According to DFT (r2SCAN), an orthorhombic La2Pd5Cu5(012) slab (Pmmm, orthorhombic) has a work function of 3.5 eV. According to DFT (r2SCAN), the (112) surface of CaAgIn4 (Cmcm) has a work function of 4.0 eV. At the DFT (r2SCAN) level, the (20-21) surface of LiHg3 (P63/mmc) shows a work function of 4.0 eV. According to DFT (r2SCAN), a tetragonal Ti4NbIn3(301) slab (P4/mmm, tetragonal) has a work function of 4.3 eV. According to DFT (r2SCAN), an orthorhombic ErRhGe(101) slab (Pnma, orthorhombic) has a work function of 3.1 eV. According to DFT (r2SCAN), a monoclinic Zr2Cu(40-1) slab (C2/m, monoclinic) has a work function of 3.7 eV. According to RPBE, a monoclinic Pd4B(110) slab (C2/c, monoclinic) has a work function of 4.5 eV. At the DFT (r2SCAN) level, an orthorhombic Tb11Ni4In9(100) slab (Cmmm, orthorhombic) (spin polarization neglected) shows a work function of 3.0 eV.